HSE06 on r2SCAN geometries gives an In atom (neighbours O at 2.14, 2.15, 2.16, 2.18, 2.19 and 2.20 Å; nearest metal Zn at 2.95 Å; 3.23 Å from the defect) at an O vacancy with one H 2.7 Å away (charge 0; as H on metal; the missing O was bonded to 1 In, 1 Ga and 1 Zn; the metals nearest to the vacant site are In at 2.0 Å, Zn at 2.1 Å, Zn at 2.3 Å, Zn at 3.1 Å and In at 3.2 Å) in amorphous InGaZnO4 (remark: not checked against measurements; a learned potential made the glass; the structure isn't a minimum in HSE06; it may ionize in a larger cell; this method's Ga and In couplings were 30 to 70% too small in two measured radicals; the isotropic part lacks core polarization; this form is never the stable one in HSE06) an isotropic part of the ¹¹⁵In hyperfine tensor of 100 MHz, a ¹¹⁵In HFCC (smallest-magnitude principal component) of 99.0 MHz, a ¹¹⁵In A-tensor principal value (middle by absolute value) of 99.0 MHz and a ¹¹⁵In hyperfine coupling tensor principal component (largest in magnitude) of 102 MHz.